Relaxed structures from a DFT study of atomic O adsorbed on Ir(211) precovered with 1.6 (Cp) per nm²

They can include metastable forms and reference structures, such as a clean host or a free molecule. Learned potentials proposed many of the starting structures, and made any amorphous part.

A slab (C15H15Ir120O), relaxed in rev-vdW-DF2 with the first 60 atoms held:
151
Lattice="13.643 0 0 -2.7286 13.3674 0 0 0 25" pbc="T T F"
Ir 6.822 0 6
Ir -0.273 1.337 6
Ir 6.276 2.674 6
Ir -0.819 4.01 6
Ir 5.73 5.347 6
Ir -1.364 6.684 6
Ir 5.184 8.02 6
Ir -1.91 9.357 6
Ir 4.639 10.694 6
Ir -2.456 12.031 6
Ir 2.183 0.446 6.788
Ir 8.732 1.782 6.788
Ir 1.637 3.119 6.788
Ir 8.186 4.456 6.788
Ir 1.091 5.792 6.788
Ir 7.64 7.129 6.788
Ir 0.546 8.466 6.788
Ir 7.094 9.803 6.788
Ir 0 11.139 6.788
Ir 6.549 12.476 6.788
Ir 11.187 0.891 7.575
Ir 4.093 2.228 7.575
Ir 10.642 3.565 7.575
Ir 3.547 4.901 7.575
Ir 10.096 6.238 7.575
Ir 3.002 7.575 7.575
Ir 9.55 8.912 7.575
Ir 2.456 10.248 7.575
Ir 9.004 11.585 7.575
Ir 1.91 12.922 7.575
Ir 0 0 8.363
Ir 6.549 1.337 8.363
Ir -0.546 2.674 8.363
Ir 6.003 4.01 8.363
Ir -1.091 5.347 8.363
Ir 5.457 6.684 8.363
Ir -1.637 8.02 8.363
Ir 4.912 9.357 8.363
Ir -2.183 10.694 8.363
Ir 4.366 12.031 8.363
Ir 9.004 0.446 9.151
Ir 1.91 1.782 9.151
Ir 8.459 3.119 9.151
Ir 1.364 4.456 9.151
Ir 7.913 5.792 9.151
Ir 0.819 7.129 9.151
Ir 7.367 8.466 9.151
Ir 0.273 9.803 9.151
Ir 6.822 11.139 9.151
Ir -0.273 12.476 9.151
Ir 4.366 0.891 9.938
Ir 10.914 2.228 9.938
Ir 3.82 3.565 9.938
Ir 10.369 4.901 9.938
Ir 3.274 6.238 9.938
Ir 9.823 7.575 9.938
Ir 2.729 8.912 9.938
Ir 9.277 10.248 9.938
Ir 2.183 11.585 9.938
Ir 8.732 12.922 9.938
Ir 13.348 1.326 10.724
Ir 6.248 2.668 10.718
Ir 12.793 4.01 10.716
Ir 5.703 5.341 10.714
Ir 12.25 6.68 10.72
Ir 5.166 8.018 10.717
Ir 11.705 9.358 10.732
Ir 4.613 10.691 10.72
Ir 11.169 12.021 10.724
Ir 4.065 13.362 10.726
Ir 8.71 1.772 11.449
Ir 2.163 0.427 11.478
Ir 1.608 3.105 11.46
Ir 8.156 4.452 11.456
Ir 1.059 5.789 11.451
Ir 7.604 7.136 11.484
Ir 0.521 8.47 11.454
Ir 7.064 9.789 11.486
Ir -0.02 11.145 11.479
Ir 6.534 12.465 11.457
Ir 3 7.587 12.245
Ir 11.195 0.887 12.279
Ir 4.105 2.211 12.28
Ir 10.645 3.535 12.289
Ir 3.547 4.914 12.268
Ir 10.098 6.256 12.277
Ir 9.548 8.919 12.284
Ir 2.466 10.256 12.303
Ir 9.015 11.585 12.325
Ir 1.91 12.917 12.286
Ir 6.552 1.34 13.136
Ir -0.543 2.687 13.091
Ir 5.992 4.002 13.126
Ir 5.44 6.676 13.112
Ir -1.636 8.025 13.138
Ir 4.898 9.362 13.111
Ir -2.175 10.691 13.134
Ir 4.373 12.041 13.135
Ir -2.722 13.362 13.109
Ir 12.548 5.344 13.152
Ir 8.953 0.45 13.754
Ir 1.883 1.807 13.762
Ir 8.427 3.115 13.772
Ir 1.352 4.479 13.778
Ir 7.879 5.752 13.758
Ir 0.746 7.107 13.757
Ir 0.276 9.751 13.767
Ir 6.783 11.161 13.767
Ir 7.308 8.444 13.902
Ir -0.327 12.473 13.914
Ir 3.713 3.589 14.491
Ir 10.26 4.883 14.485
Ir 4.279 0.918 14.557
Ir 10.859 2.266 14.635
Ir 3.23 6.168 14.606
Ir 9.743 7.515 14.556
Ir 2.67 8.886 14.593
Ir 9.18 10.237 14.562
Ir 2.116 11.533 14.552
Ir 8.671 12.949 14.567
O 3.209 7.591 15.904
C 7.487 8.456 16.083
C -0.11 12.514 16.098
H -0.233 2.282 16.194
C 12.442 1.792 16.288
C 12.267 0.323 16.376
C 3.24 0.482 16.392
C 8.595 7.488 16.381
C 8.091 9.796 16.372
C 0.987 11.531 16.385
H 6.485 8.239 16.474
H -1.106 12.301 16.508
C 10.85 0.093 16.592
C 10.212 1.439 16.637
C 4.647 0.313 16.653
C 11.239 2.445 16.726
H 8.389 6.476 16.731
C 9.81 8.21 16.659
C 9.496 9.65 16.661
H 0.775 10.522 16.74
H 7.473 10.626 16.708
C 2.213 12.238 16.651
H 10.344 13.042 16.724
H 2.651 1.325 16.756
H 9.171 1.599 16.914
H 11.151 3.456 17.119
H 5.283 1.045 17.151
H 10.685 7.798 17.163
H 10.11 10.38 17.191
H 3.084 11.812 17.15
H 7.702 12.626 17.156

A slab (C15H15Ir120O), relaxed in rev-vdW-DF2 with the first 60 atoms held:
151
Lattice="13.643 0 0 -2.7286 13.3674 0 0 0 25" pbc="T T F"
Ir 6.822 0 6
Ir -0.273 1.337 6
Ir 6.276 2.674 6
Ir -0.819 4.01 6
Ir 5.73 5.347 6
Ir -1.364 6.684 6
Ir 5.184 8.02 6
Ir -1.91 9.357 6
Ir 4.639 10.694 6
Ir -2.456 12.031 6
Ir 2.183 0.446 6.788
Ir 8.732 1.782 6.788
Ir 1.637 3.119 6.788
Ir 8.186 4.456 6.788
Ir 1.091 5.792 6.788
Ir 7.64 7.129 6.788
Ir 0.546 8.466 6.788
Ir 7.094 9.803 6.788
Ir 0 11.139 6.788
Ir 6.549 12.476 6.788
Ir 11.187 0.891 7.575
Ir 4.093 2.228 7.575
Ir 10.642 3.565 7.575
Ir 3.547 4.901 7.575
Ir 10.096 6.238 7.575
Ir 3.002 7.575 7.575
Ir 9.55 8.912 7.575
Ir 2.456 10.248 7.575
Ir 9.004 11.585 7.575
Ir 1.91 12.922 7.575
Ir 0 0 8.363
Ir 6.549 1.337 8.363
Ir -0.546 2.674 8.363
Ir 6.003 4.01 8.363
Ir -1.091 5.347 8.363
Ir 5.457 6.684 8.363
Ir -1.637 8.02 8.363
Ir 4.912 9.357 8.363
Ir -2.183 10.694 8.363
Ir 4.366 12.031 8.363
Ir 9.004 0.446 9.151
Ir 1.91 1.782 9.151
Ir 8.459 3.119 9.151
Ir 1.364 4.456 9.151
Ir 7.913 5.792 9.151
Ir 0.819 7.129 9.151
Ir 7.367 8.466 9.151
Ir 0.273 9.803 9.151
Ir 6.822 11.139 9.151
Ir -0.273 12.476 9.151
Ir 4.366 0.891 9.938
Ir 10.914 2.228 9.938
Ir 3.82 3.565 9.938
Ir 10.369 4.901 9.938
Ir 3.274 6.238 9.938
Ir 9.823 7.575 9.938
Ir 2.729 8.912 9.938
Ir 9.277 10.248 9.938
Ir 2.183 11.585 9.938
Ir 8.732 12.922 9.938
Ir 13.347 1.327 10.726
Ir 6.249 2.67 10.717
Ir 12.795 4 10.715
Ir 5.703 5.336 10.711
Ir 12.25 6.681 10.716
Ir 5.162 8.022 10.72
Ir 11.705 9.362 10.725
Ir 4.614 10.696 10.717
Ir 11.166 12.026 10.733
Ir 4.066 13.356 10.729
Ir 2.165 0.428 11.477
Ir 8.709 1.77 11.452
Ir 1.607 3.102 11.456
Ir 8.158 4.45 11.452
Ir 1.061 5.788 11.455
Ir 7.609 7.132 11.465
Ir 0.519 8.472 11.454
Ir 7.062 9.805 11.487
Ir -0.02 11.146 11.479
Ir 6.532 12.46 11.476
Ir 3.003 7.583 12.242
Ir 11.201 0.878 12.284
Ir 4.104 2.209 12.28
Ir 10.635 3.59 12.29
Ir 3.545 4.912 12.265
Ir 10.095 6.242 12.273
Ir 9.559 8.911 12.321
Ir 2.465 10.254 12.303
Ir 9.009 11.575 12.288
Ir 1.913 12.918 12.291
Ir 6.546 1.334 13.121
Ir 13.093 2.68 13.136
Ir 6 3.997 13.14
Ir -1.082 5.338 13.099
Ir 5.447 6.668 13.117
Ir -1.632 8.029 13.113
Ir 4.897 9.364 13.114
Ir -2.176 10.696 13.134
Ir 4.37 12.032 13.129
Ir -2.723 13.364 13.13
Ir 8.962 0.473 13.758
Ir 1.873 1.808 13.764
Ir 8.432 3.11 13.771
Ir 1.354 4.474 13.779
Ir 7.86 5.769 13.753
Ir 0.755 7.109 13.754
Ir 7.34 8.429 13.769
Ir 0.276 9.749 13.767
Ir 6.76 11.133 13.904
Ir -0.328 12.473 13.91
Ir 10.812 2.204 14.491
Ir 3.715 3.587 14.49
Ir 4.277 0.918 14.557
Ir 10.329 4.849 14.632
Ir 3.229 6.17 14.601
Ir 9.776 7.524 14.561
Ir 2.669 8.886 14.595
Ir 9.188 10.215 14.562
Ir 2.112 11.53 14.558
Ir 8.637 12.945 14.561
O 3.179 7.585 15.91
C 6.938 11.192 16.085
C -0.127 12.518 16.093
H -0.953 5.841 16.192
C 11.607 5.91 16.284
C 3.224 0.486 16.386
C 10.872 7.192 16.369
C 8.02 10.198 16.373
C 0.968 11.535 16.386
C 7.574 12.518 16.384
H 5.933 10.993 16.478
H -1.129 12.314 16.491
C 9.416 5.362 16.637
C 9.477 6.85 16.59
H 9.716 0 16.736
C 4.629 0.316 16.656
H 2.631 1.329 16.742
C 10.755 4.839 16.722
H 11.365 8.107 16.701
H 7.776 9.193 16.715
H 0.755 10.525 16.74
C 9.255 10.885 16.659
C 2.194 12.241 16.658
C 8.975 12.333 16.661
H 8.521 4.81 16.917
H 11.07 3.874 17.116
H 5.264 1.047 17.158
H 8.765 7.453 17.153
H 10.106 10.453 17.188
H 3.058 11.815 17.167
H 9.612 13.055 17.174
